Simulation summary

* HfO₂ (amorphous, 6.7 surface OH per nm²), intact adsorbed MoOCl4, θ = 0.84 nm⁻²: r2SCAN on r2SCAN+rVV10 geometries (remark: one small patch, and a learned potential made the glass; at best metastable, as a reacted form is lower; a bond of the surface opens) ΔVL on adsorption with respect to the adsorbate-free substrate 0.67 eV
* gas-phase reaction BCl2(NiPr2) → BCl2(NHiPr) + propene: transition-state theory on CCSD(T)//PBE0-D3(BJ) (remark: not checked against measurements) log10 of the high-pressure-limit unimolecular rate constant k∞ in s⁻¹ at 200 °C -21.2, log10 of the high-pressure-limit unimolecular rate constant k∞ in s⁻¹ at 300 °C -15.0, log10 of the high-pressure-limit unimolecular rate constant k∞ in s⁻¹ at 400 °C -10.6
* Pd on free-standing pristine graphene under +4% biaxial strain (tensile): r2SCAN+rVV10 (remark: this method missed its lab check) E_bind at the most favourable binding site, free-atom reference, positive when bound 1.79 eV, ETS − E_free atom for penetration through the sheet 7.53 eV, ΔE at the most stable site vs. bulk Pd 2.65 eV, transition-state energy of through-layer migration, bulk palladium as reference 11.97 eV
* P⁺ + S + 2e⁻ channel of gas-phase PS electron ionization: PBE0-D3(BJ)//ωB97X-D3(BJ) (remark: not checked against measurements) thermochemical threshold at 0 K 15.01 eV
* gaseous MoCl5(NMe3), name: pentachloro(trimethylamine)molybdenum: ωB97M-V without VV10//ωB97X-D3(BJ) electric dipole moment 5.36 D
* isolated Cu adatom at an Ni-alloyed A-type step edge on Cu(111) (Ni in alternate edge sites): transition-state theory on RPBE with r2SCAN+rVV10's prefactor (remark: the same calculation in r2SCAN+rVV10 missed its lab check on barriers; the added element's arrangement is assumed) hopping rate per path for step descent at 25 °C 130000 s⁻¹, hopping rate per path for step descent at 100 °C 3.7e+06 s⁻¹, hopping rate per path for step descent at 250 °C 1.6e+08 s⁻¹, hopping rate per path for step descent at 400 °C 1.3e+09 s⁻¹
* cubic BN, Ni on the B site, lowest-energy configuration for each charge state: r²SCAN (remark: not checked against measurements) isotropic elastic dipole in charge state 0 (positive for lattice expansion) 20.9 eV
* 2H-AlN, Li at an interstitial site: DD-RSH-CAM distance between Li and its nearest neighbor N in the +1 charge state 1.93 angstrom